First-principles data

| crystal | case | functional | remark | result |
|---|---|---|---|---|
| wurtzite AlN with Sr on 8.33% of the cation sites and Sn on 8.33% of the cation sites | stress-free, one quasi-random Al40Sr4Sn4N48 cell, uniform polarization reversal through the layered hexagonal structure | GGA-PBEsol | not checked against measurements | energy barrier for polarization reversal 263.4 meV per formula unit; energy of the polarization-reversed state with respect to the starting state, for a fixed dopant arrangement 10.9 meV per formula unit; ½ΔP on switching, c-axis component 125.9 μC cm⁻² |
| wurtzite AlN with an Y cation site fraction of 16.7% and every dopant column along c fully occupied | stress-free Al40Y8N48 supercell, lowest-barrier unconstrained polarization reversal pathway found in 48 f.u. | GGA-PBEsol | not checked against measurements | energy barrier for polarization reversal 74.2 meV per formula unit |